{"formula": "gas-phase reaction Hf(CH3)2Cp2 + SiF(OH)(OSiH3)2 → Hf(OSiF(OSiH3)2)(CH3)Cp2 + CH4", "case": "second reactant: a molecular model of a silanol beside a fluoride; surface modeled: silica", "xc": "r²SCAN-D4//ωB97X-D3(BJ)", "remark": "not checked against measurements", "enthalpy change of the reaction at 298 K [kJ mol⁻¹]": -209.5}
{"formula": "free-standing (001)-oriented anatase TiO2 film (I41/amd, 6 cation layers thick)", "case": "3 adsorbed NH3 per face in a 2×2 cell (57 Å²)", "xc": "r²SCAN+rVV10", "remark": "not checked against measurements; sensitive to the arrangement of H", "average nearest-neighbour bond length in cation plane 1 starting from the higher-vacuum-level face [Å]": 1.908, "average nearest-neighbour bond length in cation plane 2 starting from the higher-vacuum-level face [Å]": 1.945, "average nearest-neighbour bond length in cation plane 3 starting from the higher-vacuum-level face [Å]": 1.945, "average nearest-neighbour bond length in cation plane 4 starting from the higher-vacuum-level face [Å]": 1.945, "average nearest-neighbour bond length in cation plane 5 starting from the higher-vacuum-level face [Å]": 1.944, "average nearest-neighbour bond length in cation plane 6 starting from the higher-vacuum-level face [Å]": 1.918}
{"formula": "ordered In0.75Al0.25As", "sg": "P-43m", "case": "N_i, ordered alloy, under the most favorable growth conditions for the defect, Δμ_N = -2.13 eV relative to the elemental phase", "xc": "r²SCAN+rVV10 with HSE06 band edges", "remark": "a lower state may be missing; not checked against measurements", "E_f(q = +1, E_F = E_VBM) [eV]": 4.30, "E_f(q = -1, E_F = E_VBM) [eV]": 5.38}
{"formula": "SiH2* → SiH* + H* on the Si-terminated NiSi2(111) surface", "xc": "RPBE//rev-vdW-DF2", "remark": "not checked against measurements", "surface reaction energy ΔE, each adsorbate in its own cell [eV]": -0.13}
{"formula": "a-InGaZnO4 cooled at a rate of 270 × 10¹² K/s", "case": "O atom (bonded to 1 In, 2 Ga and 1 Zn at 1.84 to 2.29 Å), melt-quench model no. 1, without defects", "xc": "r²SCAN", "remark": "such values missed their lab check; a learned potential made the glass", "¹⁷O QCC (C_Q) [MHz]": -1.93, "electric field gradient asymmetry parameter": 0.24}
{"formula": "aqueous C6H11N3O2²⁺", "case": "singlet, protonated at amine N, carboxyl O and ring N ×2; ligand, in any protonation state: L-histidinate", "xc": "B3LYP-D4/C-PCM with no outer waters", "O-H bond distance (most positive H) [Å]": 0.978, "zero-point energy (ZPE) [kJ mol⁻¹]": 494.2}
{"formula": "Ir(111), with a quarter layer of O in fcc hollows (2×2)", "case": "C atom (bonded to 3 H and Si; one of 3 alike) of intact adsorbed SiMe3(OMe), coverage 0.98 per nm²", "xc": "r²SCAN on r²SCAN+rVV10 geometries", "remark": "a bond of the surface opens; the hole is probably overscreened in this small cell", "Bader charge on core-ionised C, counting the hole's positive charge [e]": -1.38, "Bader electrons gained by the adsorbate upon core-hole creation (overestimates the charge transfer)": 0.36}
{"formula": "amorphous HfO2 with 6.7 OH/nm²", "case": "reaction C3H9OSi* + H* → C3H10OSi at a full inhibitor layer of chlorotrimethylsilane (bound by SiMe3Cl + H* → SiC3H9* + HCl; 2.5 per nm²), 1.19 nm² supercell", "xc": "transition-state theory on ωB97M-V//r²SCAN+rVV10", "remark": "r2SCAN+rVV10 missed its lab check on layers' densities and losses; one patch of a glass that a learned potential made", "forward Arrhenius activation energy at 250 °C [eV]": 0.78, "common logarithm of the forward-reaction rate coefficient in s⁻¹ at 250 °C": 4.9, "log10(k_rev/s⁻¹) at 250 °C": 12.9, "−k_B d ln k_des/d(1/T) of the gaseous product at 250 °C [eV]": 1.45, "log10(k_des/s⁻¹) of the gaseous product at 250 °C": 4.4}
{"formula": "Ta2Be", "sg": "I4/mcm", "case": "r2SCAN-optimized geometry", "xc": "LAK + Boltzmann transport with a constant relaxation time", "remark": "the same calculation in r2SCAN missed its lab check on Hall coefficients for a constant mean free path", "ordinary R_H at 295 K (H ∥ a, low-field limit, negative if electron-like) [×10⁻¹⁰ m³/C]": 0.874, "low-field ordinary Hall coefficient R_H at 295 K for B ∥ c [×10⁻¹⁰ m³/C]": 6.41, "ordinary R_H at 295 K (low-field limit, directional average, negative if electron-like) [×10⁻¹⁰ m³/C]": 2.72}
{"formula": "β-Si3N4(0001) (6.0 OH/nm², 6.0 NH/nm²)", "case": "intact adsorbed HfCl4, adsorbed at a surface density of 0.67 × 10¹⁴ per cm²", "xc": "r²SCAN on r²SCAN+rVV10 geometries", "remark": "the surface is metastable, as it has a lower form; a bond of the surface opens", "vacuum level with the adsorbate relative to that of the adsorbate-free surface [eV]": 0.42}
{"formula": "wurtzite GaN co-doped with Li (12.5% of cation sites) and Zr (25% of cation sites)", "case": "zero stress, one Ga30Zr12Li6N48 special quasirandom structure (SQS)", "xc": "HSE", "remark": "not checked against measurements", "lattice parameter a [Å]": 3.336, "cell parameter c [Å]": 5.121}
{"formula": "bare Mo(110) surface", "case": "reaction C5H13O2Si* + H2O → C5H14O2Si + OH* at a full inhibitor layer of trimethoxy(propyl)silane (bound by Si(nPr)(OMe)3 → SiC5H13O2* + CH2O* + ½ H2; 2.0 per nm²), A = 1.54 nm², P = 10 Pa", "xc": "transition-state theory on rev-vdW-DF2//r²SCAN+rVV10", "remark": "r2SCAN+rVV10 missed its lab check on layers' densities and losses; the saddle may be that of another motion", "Arrhenius activation energy E_a with the adsorbed state as initial state, T = 250 °C [eV]": 0.41, "log10 of the first-order rate constant for reaction of the adsorbed species, in s⁻¹, at 250 °C": 9.4, "log10 of the probability of reaction per gas-surface collision at 250 °C": -3.6}
{"formula": "α-quartz SiO2", "sg": "P3221", "case": "Ge_Si, μ_tot(q = 0) = 0 μB, μ_tot(q = -1) = 1 μB", "xc": "HISS", "remark": "the same atoms are lower as another defect; such values missed their lab check", "relaxation energy in charge state 0, from the equilibrium geometry of charge state -1 [eV]": 3.03}
{"formula": "pristine RuAl(110)", "case": "F atom (bonded to Al and Ru of the surface; one of 2 alike) of reacted NF3 (split into N (on Al and Ru) and 3 × F (on Al and Ru)), adsorbed at a surface density of 1.00 × 10¹⁴ per cm²", "xc": "r²SCAN ΔSCF on r²SCAN+rVV10 geometries", "remark": "its lab check passed, but had no case like this; other products may be lower", "F 1s binding energy (referenced to the Fermi level, calibrated to one measured line) [eV]": 684.06}
{"formula": "Ta", "sg": "Im-3m", "case": "jump of one solute Ge atom into a neighboring Ta vacancy, hop length 2.86 Å, hop vector (0.5, 0.5, 0.5) in units of the lattice vectors a, b, c", "xc": "GGA-PBEsol", "remark": "not checked against measurements", "migration barrier [eV]": 0.41}
{"formula": "gas-phase abstraction Ru(EtCp)(dmpd) + H → Ru(cyclo[C(CH2CH2)CHCHCHCH])(dmpd) + H2", "case": "dmpd: 2,4-dimethylpentadienyl", "xc": "PW6B95-D3(BJ)//ωB97X-D3(BJ)", "remark": "the same calculation in ωB97M-V missed its lab check on activation energies; the saddle lies below the separated products", "298 K activation enthalpy for the doublet channel measured from the separated-reactant asymptote [kJ mol⁻¹]": 27.6}
{"formula": "ZnO", "sg": "P63mc", "case": "slip by 1/3[-12-10] on (10-10), interplanar spacing 1.87 Å at the slip plane, free-electron concentration 2×10²⁰ cm⁻³", "xc": "LDA on r²SCAN geometries", "remark": "not checked against measurements", "γ_us (normal relaxation only) [mJ/m²]": 1154}
{"formula": "SiH2F2* dissociation to SiH2F* + F* on Si-terminated PtSi(011) (cell axes ordered b < a < c)", "xc": "harmonic transition-state theory on RPBE//rev-vdW-DF2", "300 °C reverse rate constant per site at unit coverages, log10(k/s⁻¹)": -5.1, "log10 of the reaction probability per incident gas molecule at 300 °C": -12.9}
{"formula": "single Se adatom on 4% biaxially tensile-strained freestanding monolayer 2H-WSe2", "xc": "dielectric-dependent range-separated hybrid r²SCAN", "stable charge state at midgap Fermi level [e]": 0.00, "only stable defect charge [e]": 0.00}
{"formula": "ordered Hf0.5Zr0.5O2", "sg": "Pc", "case": "C_O–Mg_Hf complex, polar orthorhombic phase, Hf and Zr in alternate (001) planes, charge +2, on the O site with 2 Hf at 2.04 to 2.13 Å and 1 Zr at 2.17 Å, atom: C with 2 O at 1.30 to 1.33 Å, 1 Hf at 2.34 Å and 1 Mg at 2.34 Å, part of the defect", "xc": "r²SCAN", "net Bader charge on C in the ground state [e]": 1.09}
{"formula": "undercoordinated Si atom with three C neighbours near the interface of 4H-SiC/SiO2 on the polar faces of the 4H-SiC", "case": "0.8 Å into the 4H-SiC from interface 1, the Si face, (0001), of 4H-SiC against SiO2, total charge 0, reaction: Si-H + HF → Si-F + H2", "xc": "r²SCAN", "remark": "one path at one site in one model; not checked against measurements", "forward energy barrier [eV]": 1.35, "reverse energy barrier [eV]": 1.97, "reaction energy, ΔE [eV]": -0.62}
{"formula": "gas-phase ion-pair formation e⁻ + Fe(dmbd)(CO)2 → Fe(dmbd)(CO)⁻ + CO⁺ + e⁻", "case": "dmbd: 2,3-dimethylbutadiene", "xc": "PBE0-D3(BJ)//ωB97X-D3(BJ)", "remark": "not checked against measurements; a ground state's spin is unsure", "thermochemical threshold at 0 K [eV]": 14.35}
{"formula": "gaseous Ru(CO)2(CNMe)", "case": "name: dicarbonyl(methyl isocyanide)ruthenium", "xc": "ωB97M-V without VV10//ωB97X-D3(BJ)", "remark": "not checked against measurements", "mean electronic polarisability at zero frequency [Å3]": 17.1}
{"formula": "gaseous BMe(NH3)", "case": "name: ammine(methyl)boron", "xc": "binary-encounter-Bethe (BEB) theory on Hartree-Fock orbitals with an ωB97M-V threshold", "remark": "not checked against measurements", "total cross section for ionization by electron impact at 8 eV [Å²]": 0.815, "total cross section for ionization by electron impact at 10 eV [Å²]": 1.70, "total cross section for ionization by electron impact at 12 eV [Å²]": 2.40, "total cross section for ionization by electron impact at 15 eV [Å²]": 3.33, "total cross section for ionization by electron impact at 20 eV [Å²]": 5.00, "total cross section for ionization by electron impact at 30 eV [Å²]": 7.44}
{"formula": "MFM capacitor at V = 0 (film: Pca21 Hf0.5Zr0.5O2 (001), both electrodes: Ag (111))", "case": "8-cation-layer film, cation-ordered, fcc Ag electrodes strained to the film's lattice, monodomain, sharp interfaces, polarization referenced to the cubic fluorite phase", "xc": "PBEsol with a finer k-mesh on r²SCAN+rVV10 geometries", "remark": "the same calculation in r2SCAN+rVV10 missed its lab check; includes any change in the interface's bonding", "Δφ_Bn on switching P from pointing toward the electrode to pointing away from it [eV]": -0.15}
{"formula": "amorphous HfSiO4", "case": "one triplet O2 molecule", "xc": "r²SCAN+rVV10", "remark": "not checked against measurements; a learned potential made the glass; the search can miss sites where the gas takes an electron or reacts; in some cells the energy may include a settling of the glass", "5-cell median of the bottleneck energy on the easiest permeation path through the glass, relative to the permeant in vacuum [eV]": 1.29, "ZPE-corrected E_a for permeation (energy maximum on the lowest-barrier route through the amorphous solid, relative to the free gaseous permeant, median of 5 cells) [eV]": 1.35, "migration barrier from the lowest-energy site to the highest saddle point on the most favorable path through the glass, median across 5 simulation cells [eV]": 1.49, "diffusion barrier including zero-point energy, from the lowest-energy site to the top of the easiest path through the glass (median over 5 cells) [eV]": 1.51}
{"formula": "cubic SrTiO3", "sg": "Pm-3m", "case": "Si on Ti's site", "xc": "HSE", "remark": "the carriers may be the host's own; a charge may not be stable; a further charge may be stable", "max. stable charge state q [e]": 2}
{"formula": "In-N bond breaking by HBr(aq) in InN modeled as an InCl2(H2O)-NH2 cluster", "case": "microsolvated by 3 additional H2O, c(preassociated etchant) = 1 mol/L, entering ligand first adds to the metal center", "xc": "r²SCAN-D4/SMD//B3LYP-D4", "remark": "this method missed its lab check; the metal has fewer neighbors than in many solids, so may react far more easily than its film; the metal may hold too few waters; ωB97M-V's barriers on metals are below measured ones", "largest free energy barrier at 25 °C measured from the reactants or any preceding minimum [kJ mol⁻¹]": 51.0, "log10 k (Eyring, per bond, k in s⁻¹, 25 °C, 1 M preassociated etchant)": 3.9}
{"formula": "C", "sg": "Fd-3m", "case": "S_C, electrically neutral", "xc": "HSE06 (partly with r²SCAN force constants) + T-matrix and Boltzmann transport", "remark": "the same calculation in r2SCAN missed its lab check; from a small supercell, whose images affect the defect strongly; the force constants are rough", "κ_L at 300 K with 1 × 10¹⁷ defects/cm³ [W/(m·K)]": 2580, "lattice thermal conductivity at 300 K for a defect concentration of 1 × 10¹⁸ cm⁻³ [W/(m·K)]": 2320, "κ_ph (T = 300 K, n_def = 1 × 10¹⁹ cm⁻³) [W/(m·K)]": 1440, "lattice heat conductivity for 1 × 10²⁰ defects per cubic centimetre at 300 K [W/(m·K)]": 520}
{"formula": "platinum (111) surface, bare before adsorption, with 7.5 × 10¹⁴ H atoms/cm² adsorbed", "case": "0.80 nm² surface cell", "xc": "RPBE//r²SCAN+rVV10", "remark": "r2SCAN+rVV10 missed its lab check on level shifts; r2SCAN+rVV10's magnetism here may be an artefact", "WF [eV]": 5.26, "ΔWF vs. unmodified surface [eV]": -0.24}
{"formula": "wurtzite-structure ZnO with 2.08% cation-site occupancy by titanium and 2.08% charge-compensating metal-site vacancies", "case": "unstressed single-domain crystal, disorder represented by a single Zn46TiO48 quasirandom cell", "xc": "LDA", "remark": "not checked against measurements", "stress-form piezoelectric constant (e33) [C/m2]": 1.27, "stress-form piezoelectric constant (e31) [C/m2]": -0.69, "stress-form piezoelectric constant (e15) [C/m2]": -0.51, "piezoelectric stress constant e31,f of a clamped thin film [C/m2]": -1.34}
{"formula": "diamond cubic Si", "case": "Mo_Si, charge -1, spin 1/2, about D2d symmetry, nucleus: Si with 3 Si at 2.35 to 2.36 Å and 1 Mo at 2.41 Å, 2.41 Å from the atom with the most spin, mean of 4 alike", "xc": "HSE", "remark": "the isotropic part lacks core polarization", "smallest-magnitude principal value of the ²⁹Si hyperfine tensor [MHz]": 43.9, "²⁹Si A-tensor principal component of second-largest magnitude [MHz]": 44.5, "largest-magnitude principal value of the ²⁹Si hyperfine tensor [MHz]": 48.5}